Relaxed structures from a DFT study of Ti on Hf's site next to Y on Hf's site in HfO2 (P21/c)

They can include metastable forms and reference structures, such as a clean host or a free molecule. Learned potentials proposed many of the starting structures, and made any amorphous part.

A periodic cell (Hf46O96TiY, charge -1), relaxed in HSE06:
144
Lattice="-4.2463 10.3485 -5.2284 4.2463 10.3485 5.2284 11.134 -5.1742 -5.2284" pbc="T T T"
Hf 7.789 7.558 -8.926
O 6.171 6.467 -8.015
O 6.627 3.826 -7.804
O 6.687 9.106 -7.732
O 8.591 1.71 -7.053
O 8.567 6.959 -7.093
O 3.398 6.884 -7.046
Hf 5.093 2.792 -6.757
Hf 5.132 7.963 -6.75
Hf -0.018 7.976 -6.749
Hf 7.347 0.21 -6.317
Y 7.366 5.335 -6.335
Hf 2.209 5.391 -6.314
Hf 2.212 10.56 -6.302
Hf 7.349 10.57 -6.323
O 9.053 -0.88 -6.024
O 9.236 4.121 -6.011
O 3.915 4.297 -6.03
O -1.205 9.449 -5.996
O 3.926 9.456 -6.016
O 9.074 9.494 -6.033
O 10.912 -3.837 -5.36
O 5.762 1.297 -5.356
O 10.865 1.432 -5.408
O 5.77 11.676 -5.351
O 0.632 6.509 -5.35
O 5.714 6.538 -5.287
O 10.898 6.514 -5.339
O 0.638 11.677 -5.335
O 10.896 11.684 -5.342
O 6.173 3.773 -5.085
O 1.112 9.021 -5.086
O 6.266 9.024 -5.118
O 8.079 0.887 -4.444
O 2.933 6.043 -4.423
O 8.156 6.058 -4.371
O -2.173 11.207 -4.417
O 2.965 11.226 -4.432
O 8.093 11.236 -4.434
Hf 9.795 -0.199 -4.145
Hf 9.846 4.938 -4.111
Hf 4.668 4.966 -4.141
Hf -0.461 10.116 -4.109
Hf 4.677 10.115 -4.145
Hf 9.8 10.126 -4.142
Hf 9.798 15.302 -4.14
Hf 6.888 2.366 -3.695
Hf 12.027 2.398 -3.72
Hf 1.748 7.54 -3.679
Hf 6.916 7.513 -3.712
Hf 12.036 7.545 -3.703
Hf 1.77 12.712 -3.695
Hf 6.888 12.717 -3.705
Hf 12.016 12.715 -3.711
O 8.604 -1.678 -3.404
O 3.484 3.462 -3.405
O 8.605 3.465 -3.401
O -1.645 8.616 -3.362
O 3.472 8.647 -3.402
O 8.618 8.648 -3.404
O -1.622 13.836 -3.443
O 3.485 13.807 -3.415
O 8.565 13.834 -3.406
O 5.324 1.254 -2.726
O 10.458 1.266 -2.747
O 0.2 6.41 -2.745
O 5.332 6.422 -2.709
O 10.481 6.424 -2.714
O 0.209 11.583 -2.726
O 5.322 11.596 -2.733
O 10.484 11.575 -2.721
O 5.328 16.78 -2.728
O 5.799 -1.257 -2.488
O 0.681 3.911 -2.497
O 5.801 3.916 -2.485
O 10.919 3.913 -2.465
O 5.805 9.086 -2.505
O 10.938 9.078 -2.492
O 0.688 14.27 -2.507
O 5.79 14.263 -2.493
O 0.607 9.035 -2.447
O 2.523 1.702 -1.812
O 7.643 1.695 -1.812
O 12.773 1.72 -1.82
O 2.526 6.884 -1.82
O 7.642 6.888 -1.801
O 12.787 6.877 -1.817
O 2.512 12.048 -1.819
O 7.64 12.039 -1.826
O 2.518 17.229 -1.819
Ti -0.993 7.962 -1.579
Hf -0.885 2.805 -1.526
Hf 4.224 2.815 -1.518
Hf 9.35 2.8 -1.522
Hf 4.236 7.979 -1.533
Hf 9.36 7.974 -1.526
Hf 4.219 13.139 -1.528
Hf -0.889 13.158 -1.539
Hf 1.337 0.213 -1.084
Hf 1.298 5.428 -1.101
Hf 6.456 5.39 -1.082
Hf 11.589 5.396 -1.076
Hf 1.308 10.526 -1.07
Hf 6.456 10.553 -1.09
Hf 1.333 15.734 -1.088
O 3.038 4.318 -0.813
O 8.168 4.293 -0.79
O 13.302 4.296 -0.792
O 3.061 9.476 -0.8
O 8.173 9.461 -0.79
O 3.046 14.641 -0.803
O 4.889 6.515 -0.11
O 10.011 6.506 -0.109
O 4.899 11.678 -0.12
O 5.355 3.846 0.116
O 10.479 3.844 0.124
O 0.228 3.878 0.112
O 5.372 9.019 0.113
O 10.498 9.017 0.116
O 0.246 14.2 0.123
O 5.359 14.188 0.117
O 0.247 19.367 0.1
O 0.366 9.103 0.222
O 2.055 6.067 0.781
O 7.201 6.051 0.805
O 12.329 6.062 0.795
O 7.208 11.227 0.794
O 2.109 11.257 0.79
O 2.079 16.396 0.789
Hf 3.783 4.974 1.07
Hf 8.916 4.958 1.094
Hf 3.796 10.139 1.082
Hf 8.921 10.135 1.087
Hf 3.794 15.308 1.088
Hf 6.018 7.549 1.529
Hf 11.154 7.552 1.536
Hf 6.023 12.723 1.528
O 2.631 8.642 1.824
O 7.733 8.643 1.825
O 2.607 13.823 1.825
O 4.445 6.434 2.499
O 4.455 11.606 2.494
O 4.939 9.095 2.727
Hf 3.355 7.979 3.697

A periodic cell (Hf46O96TiY, charge -2, net moment 1 μB), relaxed in HSE06:
144
Lattice="-4.2463 10.3485 -5.2284 4.2463 10.3485 5.2284 11.134 -5.1742 -5.2284" pbc="T T T"
Hf 7.791 7.556 -8.926
O 6.169 6.47 -8.022
O 6.617 3.832 -7.808
O 6.686 9.113 -7.734
O 8.543 1.669 -7.067
O 8.552 6.99 -7.081
O 3.396 6.884 -7.042
Hf 5.097 2.789 -6.762
Hf -0.011 7.979 -6.754
Hf 5.133 7.961 -6.756
Hf 7.359 0.223 -6.327
Y 7.383 5.33 -6.332
Hf 2.21 5.392 -6.309
Hf 2.212 10.559 -6.306
Hf 7.346 10.572 -6.317
O 9.052 -0.902 -6.011
O 9.23 4.245 -5.99
O 3.914 4.298 -6.032
O -1.191 9.47 -6.022
O 3.931 9.462 -6.022
O 9.077 9.505 -6.033
O 10.904 -3.847 -5.364
O 5.762 1.294 -5.355
O 10.887 1.33 -5.32
O 0.632 6.509 -5.349
O 5.705 6.544 -5.283
O 10.914 6.526 -5.338
O 0.647 11.685 -5.341
O 5.764 11.678 -5.341
O 10.902 11.687 -5.339
O 6.169 3.769 -5.085
O 1.118 9.016 -5.116
O 6.268 9.028 -5.119
O 8.074 0.872 -4.428
O 2.932 6.038 -4.421
O -2.17 11.222 -4.426
O 2.959 11.215 -4.426
O 8.085 11.238 -4.43
O 8.136 6.068 -4.342
Hf 9.822 4.925 -4.153
Hf 9.809 -0.195 -4.146
Hf 4.67 4.969 -4.146
Hf -0.459 10.111 -4.113
Hf 4.677 10.117 -4.146
Hf 9.803 10.134 -4.14
Hf 9.8 15.3 -4.144
Hf 6.89 2.361 -3.699
Hf 12.022 2.383 -3.721
Hf 6.91 7.522 -3.707
Hf 12.033 7.542 -3.705
Hf 1.748 7.55 -3.678
Hf 1.768 12.711 -3.696
Hf 6.884 12.719 -3.702
Hf 12.043 12.718 -3.68
O 8.603 -1.692 -3.402
O 3.486 3.461 -3.408
O 8.601 3.455 -3.396
O -1.649 8.645 -3.408
O 3.494 8.628 -3.415
O 8.617 8.654 -3.404
O -1.618 13.842 -3.442
O 3.489 13.801 -3.42
O 8.555 13.838 -3.407
O 5.324 1.252 -2.728
O 10.451 1.267 -2.716
O 0.216 6.404 -2.742
O 5.333 6.421 -2.705
O 10.481 6.434 -2.716
O 0.196 11.603 -2.728
O 5.317 11.596 -2.73
O 10.439 11.58 -2.726
O 5.329 16.78 -2.73
O 5.804 -1.255 -2.497
O 0.682 3.909 -2.492
O 5.802 3.919 -2.486
O 10.923 3.91 -2.479
O 0.689 9.086 -2.513
O 5.806 9.092 -2.502
O 10.944 9.084 -2.498
O 0.696 14.274 -2.506
O 5.787 14.265 -2.493
O 2.521 1.71 -1.812
O 7.637 1.703 -1.803
O 12.777 1.715 -1.818
O 2.528 6.89 -1.815
O 7.634 6.905 -1.785
O 12.792 6.867 -1.823
O 2.51 12.05 -1.82
O 7.63 12.049 -1.819
O 2.521 17.235 -1.817
Ti -0.92 7.97 -1.572
Hf -0.885 2.802 -1.523
Hf 4.226 2.817 -1.52
Hf 9.353 2.801 -1.526
Hf 4.236 7.978 -1.533
Hf 9.367 7.974 -1.53
Hf 4.217 13.139 -1.528
Hf -0.888 13.161 -1.538
Hf 1.336 0.211 -1.083
Hf 1.298 5.431 -1.087
Hf 6.46 5.392 -1.084
Hf 11.584 5.393 -1.09
Hf 1.304 10.522 -1.081
Hf 6.456 10.555 -1.087
Hf 1.335 15.739 -1.083
O 3.046 4.317 -0.81
O 8.171 4.3 -0.793
O 13.295 4.288 -0.795
O 3.072 9.485 -0.808
O 8.175 9.47 -0.797
O 3.05 14.642 -0.806
O 4.898 6.517 -0.11
O 10.007 6.495 -0.115
O 4.898 11.681 -0.118
O 5.365 3.848 0.115
O 10.479 3.841 0.119
O 0.241 3.851 0.113
O 5.375 9.019 0.115
O 10.485 8.997 0.116
O 0.249 14.206 0.122
O 5.36 14.189 0.119
O 0.245 19.372 0.094
O 0.37 9.062 0.185
O 7.2 6.043 0.812
O 2.095 6.08 0.784
O 12.326 6.057 0.787
O 2.108 11.249 0.791
O 7.207 11.223 0.799
O 2.088 16.394 0.783
Hf 3.795 4.973 1.073
Hf 8.918 4.958 1.092
Hf 3.792 10.136 1.082
Hf 8.927 10.131 1.08
Hf 3.797 15.309 1.094
Hf 11.159 7.549 1.53
Hf 6.021 7.55 1.53
Hf 6.023 12.723 1.531
O 2.632 8.64 1.823
O 7.739 8.636 1.815
O 2.611 13.82 1.824
O 4.452 6.435 2.503
O 4.459 11.6 2.493
O 4.942 9.092 2.726
Hf 3.358 7.978 3.7

A periodic cell (Hf46O96TiY, charge -3, net moment 2 μB), relaxed in HSE06:
144
Lattice="-4.2463 10.3485 -5.2284 4.2463 10.3485 5.2284 11.134 -5.1742 -5.2284" pbc="T T T"
Hf 7.788 7.554 -8.928
O 6.16 6.5 -8.029
O 6.559 3.894 -7.791
O 6.677 9.119 -7.733
O 8.558 6.978 -7.089
O 8.526 1.673 -7.013
O 3.387 6.892 -7.04
Hf 5.119 2.785 -6.786
Hf -0.014 7.98 -6.755
Hf 5.127 7.963 -6.759
Hf 7.333 0.238 -6.342
Hf 2.214 5.38 -6.312
Y 7.336 5.351 -6.342
Hf 2.206 10.561 -6.302
Hf 7.352 10.568 -6.311
O 9.05 -0.899 -6.016
O 3.915 4.31 -6.027
O 9.167 4.259 -5.966
O -1.179 9.489 -6.044
O 3.926 9.468 -6.025
O 9.054 9.483 -6.025
O 10.9 -3.823 -5.362
O 0.647 6.512 -5.354
O 10.823 11.632 -5.386
O 5.752 11.675 -5.35
O 5.76 1.304 -5.313
O 10.904 1.326 -5.341
O 10.906 6.51 -5.336
O 5.694 6.555 -5.28
O 0.655 11.699 -5.341
O 6.172 3.774 -5.076
O 1.122 9.016 -5.113
O 6.259 9.029 -5.119
O 8.074 0.871 -4.418
O 2.937 6.035 -4.418
O -2.169 11.235 -4.439
O 2.951 11.21 -4.419
O 8.064 11.227 -4.424
O 8.123 6.074 -4.328
Hf 4.676 10.123 -4.15
Hf 9.793 -0.209 -4.144
Hf 9.806 4.948 -4.133
Hf 4.673 4.962 -4.149
Hf -0.479 10.105 -4.123
Hf 9.837 10.179 -4.129
Hf 9.819 15.264 -4.143
Hf 6.882 2.358 -3.697
Hf 12.037 2.377 -3.702
Hf 1.768 7.544 -3.699
Hf 6.916 7.542 -3.7
Hf 12.029 7.545 -3.702
Hf 1.76 12.717 -3.692
Hf 6.882 12.716 -3.702
Ti 11.963 12.707 -3.685
O 8.593 -1.688 -3.404
O 3.484 3.462 -3.408
O 8.6 3.455 -3.401
O 3.5 8.622 -3.421
O -1.609 8.662 -3.397
O 8.623 8.662 -3.399
O 3.49 13.791 -3.432
O 8.524 13.838 -3.41
O -1.62 13.85 -3.437
O 5.317 1.252 -2.716
O 10.446 1.271 -2.734
O 0.23 6.407 -2.735
O 5.334 6.423 -2.705
O 10.47 6.437 -2.714
O 0.199 11.595 -2.724
O 5.303 11.592 -2.734
O 5.327 16.779 -2.737
O 10.314 11.549 -2.641
O 5.802 -1.251 -2.496
O 0.687 3.903 -2.483
O 5.799 3.917 -2.483
O 10.919 3.918 -2.493
O 0.722 9.082 -2.496
O 5.804 9.097 -2.503
O 10.966 9.072 -2.5
O 0.692 14.278 -2.5
O 5.778 14.271 -2.501
O 2.515 1.723 -1.811
O 7.634 1.707 -1.798
O 12.765 1.715 -1.818
O 2.529 6.885 -1.815
O 7.628 6.918 -1.776
O 12.788 6.862 -1.821
O 2.512 12.051 -1.816
O 7.59 12.079 -1.802
O 2.534 17.237 -1.832
Hf -0.934 7.954 -1.573
Hf -0.89 2.803 -1.521
Hf 4.224 2.806 -1.52
Hf 9.353 2.799 -1.531
Hf 4.24 7.975 -1.534
Hf 9.365 7.988 -1.535
Hf 4.228 13.141 -1.529
Hf -0.893 13.173 -1.531
Hf 1.315 0.196 -1.081
Hf 1.332 5.392 -1.086
Hf 6.457 5.393 -1.088
Hf 11.587 5.392 -1.078
Hf 1.32 10.545 -1.079
Hf 6.457 10.566 -1.087
Hf 1.34 15.776 -1.035
O 3.061 4.316 -0.802
O 8.17 4.305 -0.808
O 13.248 4.255 -0.787
O 3.067 9.476 -0.806
O 8.175 9.485 -0.798
O 3.058 14.628 -0.825
O 4.894 6.516 -0.113
O 9.998 6.497 -0.116
O 4.888 11.675 -0.115
O 0.21 19.428 0.022
O 10.463 3.836 0.112
O 0.245 3.863 0.118
O 5.368 3.854 0.121
O 0.32 9.022 0.144
O 5.373 9.014 0.104
O 10.479 8.997 0.114
O 0.247 14.187 0.124
O 5.37 14.181 0.108
O 7.195 6.035 0.806
O 2.095 6.071 0.79
O 12.323 6.058 0.789
O 2.092 11.225 0.795
O 7.196 11.216 0.809
O 2.108 16.348 0.771
Hf 3.811 4.975 1.096
Hf 8.913 4.957 1.087
Hf 3.797 10.128 1.084
Hf 8.927 10.135 1.083
Hf 3.759 15.318 1.069
Hf 6.023 7.55 1.526
Hf 11.152 7.54 1.524
Hf 6.016 12.725 1.535
O 2.621 8.645 1.829
O 7.747 8.628 1.803
O 2.628 13.781 1.812
O 4.459 6.449 2.493
O 4.453 11.59 2.495
O 4.95 9.087 2.697
Hf 3.374 7.976 3.727

A periodic cell (Hf46O96TiY, charge -1), relaxed in DD-r2SCAN (22% exact exchange):
144
Lattice="-4.2408 10.328 -5.2028 4.2408 10.328 5.2028 11.0645 -5.164 -5.2028" pbc="T T T"
Hf 7.723 7.547 -8.884
O 6.11 6.454 -7.973
O 6.577 3.821 -7.772
O 6.638 9.092 -7.701
O 8.518 1.727 -7
O 3.347 6.891 -6.994
O 8.485 6.975 -7.036
Hf 5.051 2.784 -6.724
Hf 5.088 7.946 -6.718
Hf -0.035 7.957 -6.717
Hf 7.293 0.208 -6.287
Y 7.312 5.323 -6.306
Hf 2.179 5.378 -6.283
Hf 2.181 10.537 -6.272
Hf 7.294 10.546 -6.292
O 9.007 -0.858 -6.013
O 9.186 4.137 -6
O 3.893 4.31 -6.019
O -1.202 9.453 -5.985
O 3.903 9.458 -6.004
O 9.03 9.499 -6.023
O 10.789 1.424 -5.372
O 10.837 -3.828 -5.329
O 5.713 1.296 -5.325
O 0.608 6.499 -5.316
O 5.663 6.53 -5.256
O 10.823 6.5 -5.309
O 0.612 11.656 -5.304
O 5.72 11.655 -5.319
O 10.823 11.664 -5.311
O 6.132 3.763 -5.064
O 1.098 9.001 -5.069
O 6.228 9.006 -5.099
O 8.014 0.867 -4.404
O 2.892 6.011 -4.383
O -2.192 11.163 -4.374
O 2.922 11.183 -4.392
O 8.026 11.194 -4.394
O 8.089 6.026 -4.328
Hf 9.738 -0.194 -4.126
Hf 9.785 4.929 -4.094
Hf 4.634 4.96 -4.12
Hf -0.469 10.1 -4.089
Hf 4.644 10.099 -4.125
Hf 9.743 10.111 -4.122
Hf 9.74 15.276 -4.121
Hf 6.842 2.365 -3.677
Hf 11.956 2.394 -3.701
Hf 1.728 7.53 -3.661
Hf 6.869 7.504 -3.693
Hf 11.964 7.533 -3.685
Hf 1.749 12.692 -3.678
Hf 6.841 12.695 -3.687
Hf 11.949 12.694 -3.691
O 8.565 -1.692 -3.406
O 3.47 3.436 -3.406
O 8.567 3.439 -3.4
O -1.628 8.579 -3.363
O 3.46 8.609 -3.404
O 8.58 8.612 -3.407
O -1.605 13.782 -3.449
O 3.473 13.76 -3.417
O 8.526 13.787 -3.409
O 5.283 1.25 -2.707
O 10.392 1.262 -2.727
O 0.181 6.401 -2.722
O 5.292 6.408 -2.691
O 10.415 6.41 -2.697
O 0.193 11.56 -2.708
O 5.281 11.571 -2.714
O 10.419 11.554 -2.703
O 5.288 16.746 -2.71
O 5.77 -1.252 -2.482
O 0.677 3.908 -2.49
O 5.772 3.912 -2.478
O 10.867 3.908 -2.463
O 5.776 9.07 -2.499
O 10.884 9.065 -2.486
O 0.684 14.246 -2.5
O 5.762 14.238 -2.487
O 0.609 9.023 -2.443
O 2.49 1.721 -1.783
O 7.586 1.713 -1.784
O 12.691 1.738 -1.792
O 2.494 6.891 -1.792
O 7.585 6.898 -1.773
O 12.704 6.885 -1.79
O 2.479 12.047 -1.791
O 7.582 12.037 -1.799
O 2.486 17.217 -1.792
Ti -0.98 7.944 -1.566
Hf -0.884 2.796 -1.519
Hf 4.2 2.806 -1.511
Hf 9.302 2.792 -1.515
Hf 4.213 7.96 -1.525
Hf 9.312 7.956 -1.519
Hf -0.886 13.129 -1.531
Hf 4.196 13.111 -1.52
Hf 1.325 0.209 -1.079
Hf 1.289 5.412 -1.096
Hf 6.421 5.377 -1.078
Hf 11.527 5.383 -1.072
Hf 1.299 10.504 -1.068
Hf 6.42 10.529 -1.085
Hf 1.322 15.7 -1.084
O 3.036 4.33 -0.827
O 8.141 4.306 -0.804
O 13.249 4.309 -0.808
O 3.059 9.479 -0.815
O 8.145 9.463 -0.804
O 3.045 14.635 -0.818
O 4.859 6.504 -0.105
O 9.955 6.496 -0.104
O 4.868 11.657 -0.114
O 5.336 3.837 0.111
O 10.436 3.835 0.116
O 0.235 3.865 0.106
O 5.352 8.999 0.107
O 10.454 8.997 0.109
O 0.252 14.169 0.116
O 5.34 14.159 0.111
O 0.253 19.326 0.094
O 0.363 9.068 0.2
O 2.032 6.032 0.797
O 7.154 6.018 0.82
O 12.257 6.031 0.807
O 2.084 11.211 0.805
O 7.161 11.184 0.809
O 2.057 16.342 0.804
Hf 3.77 4.967 1.065
Hf 8.878 4.952 1.088
Hf 3.782 10.122 1.077
Hf 8.882 10.118 1.081
Hf 3.78 15.282 1.084
Hf 5.992 7.537 1.521
Hf 11.102 7.54 1.527
Hf 5.996 12.701 1.52
O 2.636 8.603 1.795
O 7.715 8.606 1.797
O 2.615 13.774 1.796
O 4.424 6.42 2.492
O 4.434 11.582 2.486
O 4.928 9.08 2.708
Hf 3.351 7.96 3.679

A periodic cell (Hf46O96TiY, charge -2, net moment 1 μB), relaxed in DD-r2SCAN (22% exact exchange):
144
Lattice="-4.2408 10.328 -5.2028 4.2408 10.328 5.2028 11.0645 -5.164 -5.2028" pbc="T T T"
Hf 7.725 7.546 -8.883
O 6.108 6.456 -7.979
O 6.565 3.825 -7.775
O 6.635 9.1 -7.702
O 8.472 1.686 -7.013
O 3.343 6.891 -6.989
O 8.468 7.01 -7.022
Hf 5.053 2.78 -6.728
Hf 5.088 7.943 -6.723
Hf -0.03 7.961 -6.72
Hf 7.301 0.219 -6.295
Y 7.329 5.318 -6.305
Hf 2.178 5.379 -6.279
Hf 2.179 10.535 -6.275
Hf 7.29 10.548 -6.287
O 9.003 -0.88 -6
O 3.891 4.311 -6.02
O 9.197 4.278 -5.993
O -1.188 9.475 -6.013
O 3.907 9.464 -6.01
O 9.032 9.512 -6.024
O 10.827 -3.838 -5.333
O 5.711 1.294 -5.323
O 10.814 1.325 -5.289
O 0.607 6.499 -5.317
O 5.653 6.535 -5.253
O 10.84 6.517 -5.305
O 0.62 11.663 -5.308
O 5.712 11.658 -5.309
O 10.827 11.667 -5.308
O 6.128 3.759 -5.065
O 1.102 8.996 -5.094
O 6.227 9.009 -5.099
O 8.006 0.849 -4.388
O 2.891 6.006 -4.381
O -2.189 11.181 -4.384
O 2.916 11.173 -4.386
O 8.017 11.194 -4.389
O 8.065 6.032 -4.297
Hf 9.749 -0.191 -4.125
Hf 9.763 4.919 -4.135
Hf 4.636 4.963 -4.125
Hf -0.47 10.095 -4.092
Hf 4.642 10.1 -4.125
Hf 9.744 10.119 -4.12
Hf 9.74 15.273 -4.124
Hf 6.843 2.36 -3.681
Hf 11.95 2.379 -3.702
Hf 1.726 7.538 -3.66
Hf 6.862 7.511 -3.689
Hf 11.961 7.531 -3.687
Hf 1.746 12.689 -3.679
Hf 6.836 12.697 -3.684
Hf 11.972 12.697 -3.664
O 8.563 -1.708 -3.404
O 3.472 3.434 -3.409
O 8.564 3.426 -3.402
O -1.643 8.612 -3.415
O 3.479 8.592 -3.415
O 8.579 8.616 -3.407
O -1.602 13.788 -3.447
O 3.476 13.753 -3.423
O 8.516 13.79 -3.41
O 5.282 1.248 -2.709
O 10.384 1.263 -2.697
O 0.199 6.391 -2.72
O 5.291 6.407 -2.687
O 10.414 6.419 -2.699
O 0.18 11.579 -2.708
O 5.275 11.571 -2.711
O 10.375 11.556 -2.706
O 5.287 16.745 -2.711
O 5.773 -1.25 -2.49
O 0.677 3.904 -2.485
O 5.772 3.913 -2.48
O 10.868 3.904 -2.473
O 0.682 9.07 -2.502
O 5.776 9.076 -2.496
O 10.888 9.069 -2.491
O 0.691 14.249 -2.499
O 5.757 14.24 -2.486
O 2.488 1.728 -1.784
O 7.579 1.722 -1.775
O 12.693 1.734 -1.789
O 2.496 6.896 -1.787
O 7.575 6.914 -1.757
O 12.708 6.875 -1.795
O 2.477 12.047 -1.792
O 7.57 12.047 -1.792
O 2.488 17.223 -1.789
Ti -0.916 7.948 -1.563
Hf -0.885 2.793 -1.515
Hf 4.202 2.807 -1.512
Hf 9.304 2.793 -1.519
Hf 4.211 7.959 -1.524
Hf 9.316 7.955 -1.523
Hf -0.887 13.133 -1.528
Hf 4.193 13.111 -1.519
Hf 1.324 0.209 -1.078
Hf 1.289 5.414 -1.081
Hf 6.423 5.379 -1.08
Hf 11.521 5.379 -1.085
Hf 1.293 10.5 -1.076
Hf 6.419 10.531 -1.082
Hf 1.323 15.706 -1.078
O 3.044 4.328 -0.824
O 8.143 4.314 -0.809
O 13.241 4.302 -0.81
O 3.068 9.488 -0.822
O 8.146 9.473 -0.812
O 3.048 14.636 -0.821
O 4.866 6.506 -0.104
O 9.949 6.485 -0.109
O 4.867 11.661 -0.112
O 0.246 3.84 0.107
O 5.346 3.838 0.109
O 10.433 3.832 0.113
O 5.354 8.999 0.109
O 10.44 8.979 0.11
O 0.253 14.177 0.116
O 5.339 14.159 0.113
O 0.248 19.332 0.088
O 0.374 9.036 0.177
O 2.072 6.043 0.802
O 7.151 6.01 0.827
O 12.251 6.025 0.801
O 2.085 11.206 0.807
O 7.158 11.18 0.814
O 2.065 16.34 0.798
Hf 3.781 4.965 1.069
Hf 8.878 4.952 1.087
Hf 3.777 10.119 1.077
Hf 8.887 10.115 1.075
Hf 3.783 15.283 1.09
Hf 5.994 7.538 1.522
Hf 11.105 7.537 1.522
Hf 5.995 12.701 1.523
O 2.638 8.601 1.795
O 7.72 8.598 1.787
O 2.618 13.773 1.796
O 4.431 6.42 2.496
O 4.436 11.576 2.486
O 4.931 9.077 2.707
Hf 3.353 7.96 3.683

A periodic cell (Hf46O96TiY, charge -3, net moment 2 μB), relaxed in DD-r2SCAN (22% exact exchange):
144
Lattice="-4.2408 10.328 -5.2028 4.2408 10.328 5.2028 11.0645 -5.164 -5.2028" pbc="T T T"
Hf 7.723 7.544 -8.885
O 6.1 6.487 -7.986
O 6.504 3.89 -7.758
O 6.628 9.105 -7.702
O 3.335 6.899 -6.987
O 8.477 6.994 -7.032
O 8.45 1.695 -6.949
Hf 5.076 2.777 -6.752
Hf 5.083 7.945 -6.726
Hf -0.031 7.962 -6.721
Hf 7.277 0.235 -6.31
Y 7.282 5.339 -6.313
Hf 2.184 5.367 -6.281
Hf 2.176 10.538 -6.272
Hf 7.297 10.544 -6.282
O 9.003 -0.877 -6.005
O 3.894 4.321 -6.015
O 9.132 4.284 -5.96
O -1.175 9.492 -6.032
O 3.904 9.471 -6.014
O 9.009 9.488 -6.017
O 10.753 11.613 -5.355
O 10.825 -3.814 -5.33
O 5.71 1.304 -5.283
O 10.83 1.324 -5.309
O 0.623 6.501 -5.321
O 10.832 6.5 -5.303
O 0.63 11.678 -5.309
O 5.702 11.655 -5.319
O 5.644 6.546 -5.249
O 6.132 3.763 -5.055
O 1.11 8.996 -5.093
O 6.22 9.01 -5.099
O 8.005 0.845 -4.374
O 2.896 6.002 -4.377
O -2.187 11.19 -4.394
O 2.909 11.168 -4.378
O 7.998 11.184 -4.384
O 8.053 6.037 -4.281
Hf 9.735 -0.205 -4.124
Hf 9.748 4.943 -4.112
Hf 4.641 4.954 -4.128
Hf -0.483 10.089 -4.102
Hf 4.643 10.107 -4.129
Hf 9.776 10.161 -4.11
Hf 9.759 15.241 -4.124
Hf 6.837 2.357 -3.679
Hf 11.967 2.375 -3.684
Hf 1.748 7.533 -3.681
Hf 6.868 7.531 -3.682
Hf 11.959 7.534 -3.685
Hf 1.741 12.696 -3.674
Hf 6.835 12.695 -3.685
Ti 11.897 12.689 -3.668
O 8.555 -1.704 -3.405
O 3.472 3.434 -3.408
O 8.566 3.425 -3.406
O -1.585 8.622 -3.398
O 3.489 8.584 -3.423
O 8.584 8.624 -3.401
O 3.48 13.743 -3.435
O -1.601 13.796 -3.443
O 8.485 13.791 -3.414
O 5.277 1.248 -2.697
O 10.382 1.266 -2.714
O 0.217 6.393 -2.715
O 5.294 6.408 -2.687
O 10.405 6.424 -2.696
O 0.185 11.572 -2.704
O 5.263 11.567 -2.715
O 5.287 16.744 -2.717
O 10.254 11.521 -2.627
O 5.773 -1.245 -2.489
O 0.683 3.899 -2.477
O 5.771 3.911 -2.476
O 10.866 3.914 -2.486
O 0.725 9.069 -2.488
O 5.776 9.082 -2.496
O 10.91 9.057 -2.494
O 5.75 14.245 -2.494
O 0.69 14.253 -2.492
O 2.483 1.742 -1.781
O 7.576 1.728 -1.769
O 12.684 1.734 -1.79
O 2.499 6.893 -1.786
O 12.706 6.871 -1.794
O 2.481 12.05 -1.787
O 7.535 12.076 -1.775
O 2.503 17.224 -1.806
O 7.569 6.929 -1.747
Hf -0.929 7.937 -1.563
Hf -0.888 2.795 -1.514
Hf 4.201 2.798 -1.511
Hf 9.305 2.792 -1.523
Hf 4.217 7.957 -1.525
Hf 9.316 7.969 -1.526
Hf -0.889 13.143 -1.523
Hf 4.206 13.113 -1.521
Hf 1.306 0.192 -1.075
Hf 1.322 5.378 -1.081
Hf 6.422 5.38 -1.084
Hf 11.524 5.379 -1.074
Hf 1.311 10.522 -1.074
Hf 6.422 10.542 -1.082
Hf 1.33 15.742 -1.031
O 3.061 4.33 -0.817
O 8.145 4.321 -0.825
O 13.196 4.271 -0.804
O 3.066 9.48 -0.821
O 8.148 9.488 -0.812
O 3.06 14.624 -0.842
O 4.864 6.505 -0.108
O 9.942 6.488 -0.109
O 4.858 11.655 -0.109
O 0.211 19.389 0.019
O 5.351 3.845 0.115
O 10.419 3.828 0.106
O 0.252 3.852 0.112
O 0.327 8.999 0.137
O 5.354 8.995 0.099
O 10.435 8.98 0.108
O 0.252 14.158 0.117
O 5.352 14.15 0.103
O 2.074 6.036 0.807
O 7.148 6.002 0.821
O 12.25 6.028 0.802
O 2.07 11.182 0.811
O 7.149 11.174 0.825
O 2.086 16.291 0.787
Hf 3.799 4.968 1.091
Hf 8.875 4.952 1.082
Hf 3.784 10.111 1.08
Hf 8.888 10.119 1.079
Hf 3.749 15.291 1.065
Hf 5.998 7.538 1.518
Hf 11.1 7.53 1.517
Hf 5.991 12.703 1.528
O 2.63 8.606 1.8
O 7.73 8.59 1.776
O 2.639 13.732 1.782
O 4.439 6.435 2.486
O 4.434 11.565 2.489
O 4.941 9.072 2.68
Hf 3.371 7.958 3.709
